With DFT-HSE06, we obtain for K2CdGeSe4 (space group I-4) a computed minimum direct energy gap of 2.577 eV and a median photon energy of the optical transitions of 6.359 eV.